Simulation summary

* BaPdP (11-20) in #194, t$_{film}$ = 6.2 Å: HISS+SOC (remark: doubtful: it includes the strain energy of another functional's geometry) specific surface energy 0.84 J/m2
* CaPtP in P63/mmc, (11-20) surface, 8.0 Å film: r2SCAN+SOC (remark: doubtful: it includes the strain energy of another functional's geometry) specific surface energy 1.27 J/m2
* InGaNAs (010) in #8, t$_{film}$ = 9.2 Å: PET-OMAD-S (machine-learned potential) specific surface energy 0.30 J/m2
* Pd13Sn2 in P-1, (100) surface, 9.0 Å film: HSEsol (remark: doubtful: it includes the strain energy of another functional's geometry) specific surface energy 1.69 J/m2
* Zr$_{2}$PbC (11-20) in #194, t$_{film}$ = 6.7 Å: r2SCAN meta-GGA specific surface energy 1.87 J/m2
* Rh$_{5}$Ge$_{2}$Si (100) in #55, t$_{film}$ = 13.4 Å: PET-OMat-S (machine-learned potential) specific surface energy 1.53 J/m2
* Ti$_{2}$WRu (110) in #123, t$_{film}$ = 4.3 Å: MS0 (remark: doubtful: it includes the strain energy of another functional's geometry) specific surface energy 2.65 J/m2
* In3Se2S2 in C2/m, (110) surface, 3.7 Å film: PBEsol+D3(BJ) (remark: doubtful: it includes the strain energy of another functional's geometry) specific surface energy 0.64 J/m2
* AgSbSe in Pnma, (010) surface, 4.3 Å film: DFT-LDA (remark: doubtful: it includes the strain energy of another functional's geometry) specific surface energy 0.45 J/m2
* MgRh$_{4}$Zn$_{3}$ (11-20) in #166, t$_{film}$ = 6.4 Å: PET-MAD-S 1.6 (machine-learned potential) specific surface energy 1.80 J/m2
* Ti$_{4}$C$_{2}$SSe (11-20) in #187, t$_{film}$ = 8.0 Å: HSE06 hybrid DFT (remark: doubtful: it includes the strain energy of another functional's geometry) specific surface energy 2.20 J/m2
* triclinic CuWO$_{4}$ (110) in #2, t$_{film}$ = 10.3 Å: HSE06 hybrid DFT (remark: not the ground state) specific surface energy 0.71 J/m2